With r2SCAN, we obtain for EuIr<sub>5</sub> (P6/mmm) a formation energy from the elements of -0.16 eV atom⁻¹. With r2SCAN, we obtain for Zn<sub>2</sub>BeCrN<sub>4</sub> (I-4) a formation energy from the elements of -0.45 eV atom⁻¹. With r2SCAN, we obtain for Ba<sub>3</sub>Pb<sub>2</sub>O<sub>7</sub> (I4/mmm) a formation energy from the elements of -2.09 eV atom⁻¹. With optB86b-vdW, we obtain for SnBrCl (Amm2) a formation energy from the elements of -1.00 eV atom⁻¹. Calculations on ErAs (Fm-3m) with r2SCAN yield a formation energy from the elements of -1.80 eV atom⁻¹. In the lab, ErAs (Fm-3m) shows a formation enthalpy of -1.64 eV/atom (NaCl structure). Calculations on Sc<sub>2</sub>W<sub>15</sub>Au<sub>3</sub> (P4/mmm) with PBE yield a formation energy from the elements of -0.06 eV atom⁻¹. Calculations on CaEuAlO4 (I4mm) with r2SCAN yield a formation energy from the elements of -3.25 eV atom⁻¹. With PBE, we obtain for KCdSb (Pnma) a formation energy from the elements of -0.41 eV atom⁻¹.